First-principles data

Compound	Space group	Case	Theory	Remark	Result	expt.
fluorite-type LuH2	Fm-3m	Ti substituting for Lu, 1 in 8	optB88-vdW	doubtful: it includes the strain energy of another functional's geometry	substitution energy 1.10 eV	-
1T-tantalum disulfide	-	ultrathin sheet, 5 ML	LDA (VWN)	-	N(E) within ~0.2 eV of EF 0.537 states/eV per atom	-
Pt3Se2S4	-	sheet	LDA	-	calculated band-gap energy 1.60 eV	-
SnGeS4	P2/m	-	PBE+D3(BJ)	-	density 4.236 g/cm3; mean nearest-neighbour distance 2.462 Å; cell parameter a 5.763 Å; b-axis lattice constant 3.537 Å; unit-cell parameter c 6.148 Å; ∠(a, c) of the conventional cell 90.15 °	-
β-gallium(III) selenide	Cc	-	PET-OMat-S (machine-learned potential)	-	formation energy from the elements -0.58 eV atom⁻¹	Ga2Se3 (cubic, F-43m): formation enthalpy -408.8 kJ/mol (298 K)
monoclinic ordered PtS₀.₄Se₁.₆	C2/m	ultrathin sheet, 1 ML	optB88-vdW	-	E_vac − E_CBM 4.41 eV	-
ZrSnGe2O8	C222	-	MACE-MPA-0 (machine-learned potential)	-	formation energy from the elements -2.11 eV atom⁻¹	-
hexagonal Ta₂WMoN₄	P6̄m2	-	PBE	-	cell parameter a 2.887 Å; unit-cell parameter c 11.69 Å	-